{"compound": "BiMnO3", "space_group": "C2/c", "method": "r2SCAN+U", "density [g cm⁻³]": 8.30, "energy relative to the most stable decomposition products [meV atom⁻¹]": 23, "observed": "BiMnO3 (perovskite): density 8.43 g/cm³ (from unit-cell volume)"}
{"compound": "MgZnPtO4", "space_group": "Imma", "method": "r²SCAN", "density [g cm⁻³]": 7.53, "energy relative to the most stable decomposition products [meV atom⁻¹]": -25, "energy of cohesion [eV/atom]": 4.54}
{"compound": "In2SeS2", "space_group": "I41md", "method": "r2SCAN+rVV10", "density [g cm⁻³]": 4.10, "energy relative to the most stable decomposition products [meV atom⁻¹]": 70, "energy of cohesion [eV/atom]": 3.50}
{"compound": "KAgSe", "space_group": "P4/nmm", "method": "r2SCAN+rVV10", "density [g cm⁻³]": 4.93, "energy relative to the most stable decomposition products [meV atom⁻¹]": 8, "energy of cohesion [eV/atom]": 3.06, "observed": "density 4.84 g/cm³ (PbFCl type, X-ray density, X-ray diffraction)"}
{"compound": "La4Al3O10", "space_group": "I4/mmm", "method": "GGA-PBEsol", "density [g cm⁻³]": 6.78, "energy relative to the most stable decomposition products [meV atom⁻¹]": 35, "DOS at the Fermi level [per eV per atom]": 0.15}
{"compound": "La3ZrPd12", "space_group": "Im-3m", "method": "r²SCAN", "density [g cm⁻³]": 10.35, "energy relative to the most stable decomposition products [meV atom⁻¹]": 6, "energy of cohesion [eV/atom]": 4.99, "DOS at the Fermi level [per eV per atom]": 0.22}
{"compound": "CaNb3O6", "space_group": "Immm", "method": "r2SCAN+rVV10", "density [g cm⁻³]": 5.70, "energy relative to the most stable decomposition products [meV atom⁻¹]": 9, "energy of cohesion [eV/atom]": 6.87}
{"compound": "Sn2SeS", "space_group": "Pmc21", "method": "r2SCAN+rVV10", "density [g cm⁻³]": 5.57, "energy relative to the most stable decomposition products [meV atom⁻¹]": 5, "energy of cohesion [eV/atom]": 3.67}
{"compound": "CuZn3Te4", "space_group": "P-43m", "method": "r2SCAN+rVV10", "density [g cm⁻³]": 5.90, "energy relative to the most stable decomposition products [meV atom⁻¹]": 38, "energy of cohesion [eV/atom]": 2.78, "DOS at the Fermi level [per eV per atom]": 0.40}
{"compound": "Bi2Ge3O9", "space_group": "P63/m", "method": "r²SCAN", "density [g cm⁻³]": 6.16, "energy relative to the most stable decomposition products [meV atom⁻¹]": 21, "energy of cohesion [eV/atom]": 4.63}
{"compound": "NaZr3Te6", "space_group": "P-31m", "method": "r²SCAN", "density [g cm⁻³]": 5.33, "energy relative to the most stable decomposition products [meV atom⁻¹]": -6, "energy of cohesion [eV/atom]": 4.28, "DOS at the Fermi level [per eV per atom]": 0.39}
{"compound": "CaPd2O4", "space_group": "I41/a", "method": "r²SCAN", "density [g cm⁻³]": 6.19, "energy relative to the most stable decomposition products [meV atom⁻¹]": 89, "energy of cohesion [eV/atom]": 4.40, "DOS at the Fermi level [per eV per atom]": 0.52}